Formula  Space group  System  Functional  Remark  Result
cubic NaLaRu2O6  Fm-3m, No. 225  -  GGA-PBEsol  -  density of states within about 0.2 eV of the Fermi energy 0.619 states/eV per atom; spin polarization ratio near the Fermi energy 10.88 %; maximum site-projected spin moment 0.753 μB
WReO6  -  two-dimensional structure  PBE+U  doubtful  density of states within about 0.2 eV of the Fermi energy 0.254 states/eV per atom
orthorhombic HfGeSi  Fdd2, No. 43  on the lattice of TiGeSi  r²SCAN  -  density of states within about 0.2 eV of the Fermi energy 0.257 states/eV per atom
Cu3Au-type TiZn3  -  -  DFT-LDA  -  density of states within about 0.2 eV of the Fermi energy 0.734 states/eV per atom; Fermi-surface average of vF 3.648 10⁵ m/s; G_Hill 59.84 GPa; E_Hill 155.6 GPa; elastic modulus C11 165.6 GPa; elastic modulus C12 112.0 GPa
monoclinic IrPt2NiSi4  Pm, No. 6  +1.5% biaxial strain in the (100) plane  DFT-LDA  -  density of states within about 0.2 eV of the Fermi energy 0.257 states/eV per atom; elastic strain energy 6.677 meV per atom; mean in-plane stress σ∥ (positive = tensile) 5.195 GPa
rhombohedral Sb2B3N5  R3m, No. 160  at 10 GPa  GGA-PBE  -  density of states within about 0.2 eV of the Fermi energy 0.235 states/eV per atom
cubic Al2Mn  Fm-3m, No. 225  -  GGA-PBEsol  -  density of states within about 0.2 eV of the Fermi energy 0.790 states/eV per atom; Fermi-surface average of vF 4.406 10⁵ m/s; spin polarization ratio near the Fermi energy -36.49 %; G_Hill 30.09 GPa; E_Hill 80.49 GPa; elastic modulus C11 116.3 GPa
ZrNbSi2  Pmmm  -  r²SCAN  -  density of states within about 0.2 eV of the Fermi energy 0.521 states/eV per atom
HfAgGe  P-62m  at 2 GPa  GGA-PBEsol  -  density of states within about 0.2 eV of the Fermi energy 0.615 states/eV per atom
rhombohedral ReCl6  R-3, No. 148  at 4 GPa  rev-vdW-DF2  -  density of states within about 0.2 eV of the Fermi energy 0.607 states/eV per atom; spin polarization ratio near the Fermi energy 40.88 %; maximum site-projected spin moment 0.681 μB
Ag3Cu3Al2  Pm  -  PW91  -  density of states within about 0.2 eV of the Fermi energy 0.320 states/eV per atom
HfSnSe4  -  two-dimensional structure, on the lattice of TiSnSe4  GGA-PBEsol  -  density of states within about 0.2 eV of the Fermi energy 0.178 states/eV per atom
tetragonal NiRu  P4/mmm, No. 123  -  GGA-PBE  -  density of states within about 0.2 eV of the Fermi energy 1.424 states/eV per atom; Fermi-surface average of vF 3.617 10⁵ m/s
simple cubic BaBiO3  -  -  r²SCAN  -  density of states within about 0.2 eV of the Fermi energy 0.152 states/eV per atom; energy relative to the C2/m phase 28.05 meV per atom
rhombohedral InAlNSb  R3m, No. 160  -  GGA-PBE  -  density of states within about 0.2 eV of the Fermi energy 0.243 states/eV per atom; free-carrier plasma energy averaged over all directions 2.937 eV; bare in-plane plasma frequency ωp,ab 3.257 eV; c-axis Drude plasma frequency 2.159 eV; (ρλ)_avg over directions 34.65 10⁻¹⁶ Ω m²; basal-plane ρλ 29.27 10⁻¹⁶ Ω m²
hexagonal MnTaN2  P-6m2, No. 187  -  WC  not the ground state  density of states within about 0.2 eV of the Fermi energy 0.493 states/eV per atom; Fermi-surface average of vF 1.988 10⁵ m/s; spin polarization ratio near the Fermi energy 69.49 %; maximum site-projected spin moment 2.104 μB
CuGeO2  P4/nmm  -  GGA-PBEsol  -  density of states within about 0.2 eV of the Fermi energy 0.278 states/eV per atom
NbTe2  P63/mmc  -  DFT-LDA  -  density of states within about 0.2 eV of the Fermi energy 0.800 states/eV per atom
NbMoS4  -  two-dimensional structure, +1% biaxial strain in its plane  MS2  -  density of states within about 0.2 eV of the Fermi energy 0.416 states/eV per atom
Ti2CSi  R-3m  at 2 GPa  r²SCAN  -  density of states within about 0.2 eV of the Fermi energy 0.435 states/eV per atom; Fermi-surface average of vF 4.252 10⁵ m/s
trigonal ScTaSe2Te2  P3m1, No. 156  on the lattice of ScTaS2Te2  GGA-PBE  -  density of states within about 0.2 eV of the Fermi energy 0.644 states/eV per atom
tetragonal CdCuO2  P-4m2, No. 115  -  r²SCAN  -  density of states within about 0.2 eV of the Fermi energy 0.236 states/eV per atom; Fermi-surface average of vF 4.934 10⁵ m/s
hexagonal LaPd5  P6/mmm, No. 191  -1.5% biaxial strain in the (0001) plane  SCAN  -  density of states within about 0.2 eV of the Fermi energy 0.730 states/eV per atom; elastic strain energy 6.096 meV per atom; mean in-plane stress σ∥ (positive = tensile) -3.899 GPa
tetragonal Cd2SSe  P4/nmm, No. 129  -  TPSS  -  density of states within about 0.2 eV of the Fermi energy 0.093 states/eV per atom
trigonal VSnS2Se2  P3m1, No. 156  +1.6% biaxial strain in the (0001) plane  r2SCAN+rVV10  -  density of states within about 0.2 eV of the Fermi energy 0.388 states/eV per atom; spin polarization ratio near the Fermi energy 78.07 %; maximum site-projected spin moment 1.452 μB
rhombohedral Hf3V2N5  R-3m, No. 166  +2% biaxial strain in the (0001) plane  GGA-PBEsol  -  density of states within about 0.2 eV of the Fermi energy 0.524 states/eV per atom; elastic strain energy 12.00 meV per atom; mean in-plane stress σ∥ (positive = tensile) 8.969 GPa
tetragonal InGaBi2  P-4m2, No. 115  -  optB86b-vdW  doubtful  density of states within about 0.2 eV of the Fermi energy 0.127 states/eV per atom
hexagonal SiGe  P63/mmc, No. 194  -  GFN1-xTB (tight binding)  -  density of states within about 0.2 eV of the Fermi energy 0.495 states/eV per atom; Fermi-surface average of vF 6.307 10⁵ m/s; energy relative to the P3m1 phase 365.6 meV per atom
tetragonal TaTiC2  P4/mmm, No. 123  +0.8% uniaxial strain along [100]  GGA-PBEsol  -  density of states within about 0.2 eV of the Fermi energy 0.296 states/eV per atom; Fermi-surface average of vF 6.977 10⁵ m/s; elastic strain energy 0.957 meV per atom; uniaxial stress (tension positive) 4.009 GPa
orthorhombic ZrSi  Cmmm, No. 65  -  LAK  -  density of states within about 0.2 eV of the Fermi energy 0.386 states/eV per atom; Fermi-surface average of vF 5.636 10⁵ m/s
trigonal Y2PTe2S  P-3m1, No. 164  -  r²SCAN  -  density of states within about 0.2 eV of the Fermi energy 1.034 states/eV per atom
epsilon-TaN  P-62m, No. 189  +0.75% biaxial strain in the (10-10) plane  r²SCAN  -  density of states within about 0.2 eV of the Fermi energy 0.087 states/eV per atom; elastic strain energy 2.519 meV per atom; mean in-plane stress σ∥ (positive = tensile) 4.870 GPa